Simulation summary

formula; symmetry; theory; result
MnPtGe; #187; DFT (r2SCAN); "imaginary part of the interband dielectric function at 3 eV 15; imaginary part of the interband dielectric function at 5 eV 9.1"
Ca2GaSi3; Imm2; DFT (r2SCAN); "imaginary part of the interband dielectric function at 3 eV 13; imaginary part of the interband dielectric function at 5 eV 7.6"
Ca2Rh4AgSb3; P-4m2; DFT (r2SCAN); "imaginary part of the interband dielectric function at 0.5 eV 60; imaginary part of the interband dielectric function at 0.75 eV 37; imaginary part of the interband dielectric function at 1 eV 34; imaginary part of the interband dielectric function at 1.25 eV 28; imaginary part of the interband dielectric function at 1.5 eV 21; imaginary part of the interband dielectric function at 2 eV 13"
Y2RhGa3; #8; DFT (r2SCAN); "imaginary part of the interband dielectric function at 0.5 eV 48; imaginary part of the interband dielectric function at 0.75 eV 39; imaginary part of the interband dielectric function at 1 eV 38; imaginary part of the interband dielectric function at 1.25 eV 28; imaginary part of the interband dielectric function at 1.5 eV 22; imaginary part of the interband dielectric function at 2 eV 18"
RhHf2N2; #139; DFT (r2SCAN); "imaginary part of the interband dielectric function at 0.5 eV 7.5; imaginary part of the interband dielectric function at 0.75 eV 5.8; imaginary part of the interband dielectric function at 1 eV 3.3; imaginary part of the interband dielectric function at 1.25 eV 3.2; imaginary part of the interband dielectric function at 1.5 eV 3.6; imaginary part of the interband dielectric function at 2 eV 4.0"
Pt6CuGa; #225; DFT (r2SCAN); "imaginary part of the interband dielectric function at 3 eV 14; imaginary part of the interband dielectric function at 5 eV 6.0"
Nb3Au2; #139; DFT (r2SCAN); "imaginary part of the interband dielectric function at 0.5 eV 111; imaginary part of the interband dielectric function at 0.75 eV 51; imaginary part of the interband dielectric function at 1 eV 31; imaginary part of the interband dielectric function at 1.25 eV 27; imaginary part of the interband dielectric function at 1.5 eV 33; imaginary part of the interband dielectric function at 2 eV 24"
Ni3Te2; #11; DFT (r2SCAN); "imaginary part of the interband dielectric function at 0.5 eV 81; imaginary part of the interband dielectric function at 0.75 eV 42; imaginary part of the interband dielectric function at 1 eV 31; imaginary part of the interband dielectric function at 1.25 eV 24; imaginary part of the interband dielectric function at 1.5 eV 21; imaginary part of the interband dielectric function at 2 eV 9.9"
Ca3Pd7In2; #166; DFT (r2SCAN); "imaginary part of the interband dielectric function at 3 eV 8.4; imaginary part of the interband dielectric function at 5 eV 4.7"
La2RhTe; #166; r2SCAN+rVV10; "imaginary part of the interband dielectric function at 3 eV 13; imaginary part of the interband dielectric function at 5 eV 9.1"
MgGa2Ge; P4/mmm; DFT (r2SCAN); "imaginary part of the interband dielectric function at 0.5 eV 74; imaginary part of the interband dielectric function at 0.75 eV 58; imaginary part of the interband dielectric function at 1 eV 59; imaginary part of the interband dielectric function at 1.25 eV 53; imaginary part of the interband dielectric function at 1.5 eV 33; imaginary part of the interband dielectric function at 2 eV 20"
Mg3Au4Zn; #123; DFT (r2SCAN); "imaginary part of the interband dielectric function at 3 eV 3.3; imaginary part of the interband dielectric function at 5 eV 2.7"
MgPt7Si2; #139; DFT (r2SCAN); "imaginary part of the interband dielectric function at 0.5 eV 89; imaginary part of the interband dielectric function at 0.75 eV 44; imaginary part of the interband dielectric function at 1 eV 42; imaginary part of the interband dielectric function at 1.25 eV 46; imaginary part of the interband dielectric function at 1.5 eV 34; imaginary part of the interband dielectric function at 2 eV 24"
Ti2SnS4; C2/m; DFT (r2SCAN); "imaginary part of the interband dielectric function at 3 eV 6.6; imaginary part of the interband dielectric function at 5 eV 11"
ScTiN2; P4/mmm; DFT (r2SCAN); "imaginary part of the interband dielectric function at 0.5 eV 6.0; imaginary part of the interband dielectric function at 0.75 eV 1.4; imaginary part of the interband dielectric function at 1 eV 0.65; imaginary part of the interband dielectric function at 1.25 eV 0.51; imaginary part of the interband dielectric function at 1.5 eV 1.2; imaginary part of the interband dielectric function at 2 eV 2.7"
Pt2Cu5Zn; Pbam; DFT (r2SCAN); "imaginary part of the interband dielectric function at 3 eV 10; imaginary part of the interband dielectric function at 5 eV 5.1"
HfTiCr4; #216; DFT (r2SCAN); "imaginary part of the interband dielectric function at 0.5 eV 28; imaginary part of the interband dielectric function at 0.75 eV 46; imaginary part of the interband dielectric function at 1 eV 46; imaginary part of the interband dielectric function at 1.25 eV 44; imaginary part of the interband dielectric function at 1.5 eV 50; imaginary part of the interband dielectric function at 2 eV 42"
Y2Zn7Al; #115; DFT (r2SCAN); "imaginary part of the interband dielectric function at 3 eV 14; imaginary part of the interband dielectric function at 5 eV 7.3"
CaRhSb2; R3m; r2SCAN+rVV10; "imaginary part of the interband dielectric function at 3 eV 9.1; imaginary part of the interband dielectric function at 5 eV 8.3"
SrNi4Ge6; #121; DFT (r2SCAN); "imaginary part of the interband dielectric function at 3 eV 16; imaginary part of the interband dielectric function at 5 eV 8.7"
PbMo6Se8; R-3; DFT (r2SCAN); "imaginary part of the interband dielectric function at 3 eV 15; imaginary part of the interband dielectric function at 5 eV 12"
Y2AgC; #166; DFT (r2SCAN); "imaginary part of the interband dielectric function at 0.5 eV 9.9; imaginary part of the interband dielectric function at 0.75 eV 4.1; imaginary part of the interband dielectric function at 1 eV 8.0; imaginary part of the interband dielectric function at 1.25 eV 12; imaginary part of the interband dielectric function at 1.5 eV 14; imaginary part of the interband dielectric function at 2 eV 15"
Ba2Ni2Rh; R-3m; r2SCAN+rVV10; "imaginary part of the interband dielectric function at 0.5 eV 36; imaginary part of the interband dielectric function at 0.75 eV 23; imaginary part of the interband dielectric function at 1 eV 32; imaginary part of the interband dielectric function at 1.25 eV 20; imaginary part of the interband dielectric function at 1.5 eV 17; imaginary part of the interband dielectric function at 2 eV 11"
Yb2Zn17; #166; DFT (r2SCAN); "imaginary part of the interband dielectric function at 3 eV 17; imaginary part of the interband dielectric function at 5 eV 4.5"